Formula	Space group	Case	Theory	Result
BaSrLa2Ag8	Immm	-	PBEsol	N(E) within ~0.4 eV of EF 0.629 states/eV per atom; VRH shear modulus G 16.29 GPa; E_VRH 43.83 GPa; ν_VRH 0.345; polycrystalline P-wave velocity 3.048 km/s; aggregate shear-wave velocity VS 1.482 km/s
Ag10PtAu	Fmmm	-	HSE12s	N(E) within ~0.4 eV of EF 0.231 states/eV per atom
CaPd2As4	I4/mmm	-	HSE06	N(E) within ~0.4 eV of EF 0.169 states/eV per atom
Ti4RuPtSi4	C2/m	-	r2SCAN	N(E) within ~0.4 eV of EF 0.683 states/eV per atom; maximum zone-centre vibrational frequency of the computational cell 510.1 cm-1; excess enthalpy over a mechanical mixture of Immm Ti2RuSi2 and Immm Ti2PtSi2 4.300 meV/atom
SnGe4C7	P3m1	-	vdW-DF3-opt1	N(E) within ~0.4 eV of EF 0.173 states/eV per atom
SrCaNi2Ag2Si4	C222	-	HSE06	N(E) within ~0.4 eV of EF 0.387 states/eV per atom; VRH shear modulus G 47.32 GPa; E_VRH 121.7 GPa; maximum zone-centre vibrational frequency of the computational cell 363.5 cm-1; excess enthalpy over a mechanical mixture of I-4m2 CaNiAgSi2 and I-4m2 SrNiAgSi2 3.910 meV/atom; ν_VRH 0.286
LaZnGa	Imm2	-	LDA	N(E) within ~0.4 eV of EF 0.571 states/eV per atom
TaAlSn	Imma	-	WC	N(E) within ~0.4 eV of EF 0.443 states/eV per atom; VRH shear modulus G 46.51 GPa; E_VRH 120.5 GPa; maximum zone-centre vibrational frequency of the computational cell 314.3 cm-1; ν_VRH 0.295; polycrystalline P-wave velocity 4.469 km/s
Pt5S3Se5Te2	P3m1	at 6 GPa	BEEF-vdW	N(E) within ~0.4 eV of EF 0.302 states/eV per atom
LaNi	P21/m	-	HSEsol	N(E) within ~0.4 eV of EF 0.647 states/eV per atom
Y3Ni2O6	I4/mmm	-	r2SCAN	N(E) within ~0.4 eV of EF 0.167 states/eV per atom; VRH shear modulus G 58.84 GPa; E_VRH 158.2 GPa; C11 355.9 GPa; C12 166.0 GPa; C13 62.63 GPa
Mg2Rh2Ge	C2/m	-	r2SCAN	N(E) within ~0.4 eV of EF 0.402 states/eV per atom
K2InLiTeSe	I212121	on the lattice of K2NaLiTeSe	LDA	N(E) within ~0.4 eV of EF 0.211 states/eV per atom
Mo6B2Ge	P312	-	LAK	N(E) within ~0.4 eV of EF 0.477 states/eV per atom
NbTa5C6	P-3m1	-	r²SCAN-L	N(E) within ~0.4 eV of EF 0.329 states/eV per atom
Zn3LaAl8	P3m1	on the lattice of Mg3LaAl8	HSE06	N(E) within ~0.4 eV of EF 0.389 states/eV per atom
Hf4VS6Se4	P3m1	on the lattice of Hf4ZrS6Se4	rVV10	N(E) within ~0.4 eV of EF 0.237 states/eV per atom; spin polarization around the Fermi energy 70.32 %; largest on-site spin moment 1.300 μ_B
LaIr	C2/m	-	r2SCAN	N(E) within ~0.4 eV of EF 0.867 states/eV per atom
MgZn2Be3As3H3	R3	-	PBEsol	N(E) within ~0.4 eV of EF 0.139 states/eV per atom; maximum zone-centre vibrational frequency of the computational cell 1530 cm-1
Mg3Hf5Zr	Cm	-	LDA	N(E) within ~0.4 eV of EF 0.727 states/eV per atom
L10 AuPd	-	-	HSE12s	N(E) within ~0.4 eV of EF 0.448 states/eV per atom
CdNSe2S	P-1	-	HSE06+D3(BJ)	N(E) within ~0.4 eV of EF 0.136 states/eV per atom; excess enthalpy over a mechanical mixture of R-3 CdNSe3 and R-3 CdNS3 -4.276 meV/atom
PtTiNb2S8	P3m1	-	HSE12s+SOC	N(E) within ~0.4 eV of EF 0.300 states/eV per atom
Ir3Sn2Pb	R32	-	PBEsol	N(E) within ~0.4 eV of EF 0.486 states/eV per atom